DFT results

According to CCSD(T)//ωB97X-D3(BJ), the gas-phase ion-pair formation e⁻ + VCp → V⁺ + Cp⁻ + e⁻ (remark: not checked against measurements) has a reaction threshold energy from thermochemistry at 0 K of 8.77 eV.
According to RPBE//rev-vdW-DF2, CH3CH(CH3)NC(CH3)NC(CH)CH3* → CH3CH(CH3)NCCH3* + CH3C(CH)N* on Al/Ni-terminated NiAl(110) has a forward activation barrier from the adsorbed reactant of 1.27 eV.
According to ωB97M-V//ωB97X-D3(BJ), the gas-phase dissociative ionization e⁻ + InEt2Cl → InEtCl + C2H5⁺ + 2 e⁻ (remark: not checked against measurements) has a reaction threshold energy from thermochemistry at 0 K of 10.41 eV.
At the r2SCAN+rVV10 level, WF6 adsorbed on β-Si3N4(0001) carrying 6.0 F atoms and 6.0 NH groups per square nanometre (associative (non-dissociative) adsorption at 0.67 nm⁻²) shows a surface deformation energy of 0.00 eV, an adsorbate deformation energy of 0.01 eV, an interaction energy between the deformed adsorbate and the deformed surface of -0.39 eV and a nonlocal correlation contribution to the adsorption energy (dispersion) of -0.25 eV.
According to CCSD(T)//ωB97X-D3(BJ), the gas-phase dissociative ionization e⁻ + TeH(NCO) → TeH⁺ + NCO + 2 e⁻ (remark: not checked against measurements) has a reaction threshold energy from thermochemistry at 0 K of 11.42 eV.
At the r2SCAN+rVV10 level, (Y, Sc)-codoped Hf0.5Zr0.5O2 in the antipolar Pbca structure (3.12% and 3.12% cation substitution, respectively, with compensating vacancies at 1.56% of O sites) (cell and ions relaxed to zero stress, single Hf15Zr15YScO63 SQS cell) shows a cell volume normalised by the number of cation sites of 33.48 Å3.
At the harmonic transition-state theory on rev-vdW-DF2 level, the reaction Ru(EtCp)(dmpd)* → Ru(CH3C(CH)CHC(CH2)CH3)(EtCp)* + H* on Ru(0001) precovered with 7.5 NH per nm² (1.59 nm² cell, dmpd: 2,4-dimethylpentadienyl) (remark: this method missed its lab check on clean surfaces' barriers; any barrier to entering the layer is left out; may be too fast, as any rise to the separated fragments isn't counted) shows a log₁₀ of the reaction probability per gas-surface collision at 300 °C, without blocking by the layer of -2.1.
According to CCSD(T)//ωB97X-D3(BJ), gaseous AlCl2(OSiH3) (name: dichloro(siloxo)aluminium) (remark: not checked against measurements) has a VIE of 11.66 eV, an IE_ad of 10.85 eV, an adiabatic electron affinity EA_ad of 1.12 eV and an anion vertical detachment energy of 2.52 eV.
According to rev-vdW-DF2//r2SCAN+rVV10, the etch step HBr(g) → Br (on 2 Zn) + H (on 1 O) (HBr splitting its H-Br bond, starting over Ga and O) on bare a-InGaZnO4 slab (1.16 nm² slab cell) (remark: not checked against measurements; one patch of a glass that a learned potential made) has a ΔE_rxn (separated reactants → product) of -2.47 eV.
At the r2SCAN ΔSCF on HSE06 geometries level, an Al atom (bonded to 4 O at 1.74 to 1.76 Å; 4.3 Å into the amorphous Al2O3 from the interface) in a stack of amorphous Al2O3 on amorphous In3GaZn2O8 (remark: atoms' shifts narrowly missed their lab check; one small model of the interface; the frozen core made Al's shifts 12% off in test molecules) shows an aluminum 2p binding energy minus its average over the interior of the amorphous Al2O3 layer of -0.50 eV.
According to PBEsol + non-self-consistent spin-orbit coupling on rescaled r2SCAN geometries, an isolated 3.08 nm thick (111) slab of Ag [Fm-3m] (13 monolayers, 300 K, transport along [1-21]) (remark: not checked against measurements) has a Sharvin conductance per unit width with EF shifted by -0.2 eV of 32.6 G₀/nm, a Sharvin conductance per unit width with EF shifted by -0.1 eV of 33.1 G₀/nm, a Sharvin conductance per unit width with EF shifted by +0.1 eV of 33.8 G₀/nm and a Sharvin conductance per unit width with EF shifted by +0.2 eV of 33.9 G₀/nm.
According to HSE06 ΔSCF, an O atom (bonded to 3 Si at 1.82 to 1.83 Å; 5.0 Å from the defect's centre; 3.3 Å into the amorphous SiO2 from the interface) at an O vacancy (charge +2; 0.5 Å into the monoclinic HfO2 from the interface) in a stack of monoclinic-phase (001) HfO2 on top of a-SiO2 (remark: atoms' shifts narrowly missed their lab check; one small model of the interface; atoms move off their sites; not converged with the cell's size) has a ΔEB(O 1s) relative to the same atom in the defect-free system of 2.60 eV.
At the r²SCAN level, Sr-doped polar orthorhombic ZrO2 (Pca2₁) with Sr on 3.12% of cation sites and charge-compensating vacancies on 1.56% of O sites (epitaxially strained to the (001) plane of the polar phase at 0% biaxial strain, in its own lowest-energy orientation, single Zr31SrO63 SQS) (remark: not checked against measurements) shows an energy relative to the polar orthorhombic Pca2_1 film of 0.0 meV per formula unit.
According to rev-vdW-DF2, SiH3Cl* on TiSi2(131) (C54 phase, Si/Ti termination, cell with a < b < c) (remark: some starts fell apart, so it may be short-lived) has a change in zero-point vibrational energy (ZPVE) upon adsorption of -0.01 eV, an adsorbate net charge from Bader charge analysis of -0.79 e, a work-function difference between the surface with and without the adsorbate, one adsorbate per 1.11 nm² of 0.30 eV and a top harmonic vibrational frequency of the adsorbed species of 2136 1/cm.
At the HSE06 (relaxed in HSE06) level, one added water molecule (whole or as two hydroxyls) in amorphous Ga-Zn oxide (Ga:Zn = 1:5) (at a site beside a void where it rests at charge 0 as two hydroxyls, with O bonded to Zn at 2.02 Å, Zn at 2.03 Å, Zn at 2.22 Å, and O bonded to Zn at 1.99 Å, Zn at 2.03 Å, Zn at 2.08 Å, Fermi level at the conduction band minimum, against water vapour) (remark: a learned potential made the glass; not checked against measurements, and a related check on crystals missed; without dispersion; one site in one model; includes a lasting rearrangement of the glass) shows a ΔEf (charge 0) of -1.37 eV.
At the r2SCAN+rVV10 level, lanthanum-doped wurtzite AlN (16.7% of cation sites) ((0001) epitaxial film, +1% biaxial strain, alloy modeled by one Al40La8N48 SQS) (remark: this method missed its lab check) shows a thickness-mode electromechanical coupling coefficient kt² of 4.9 %.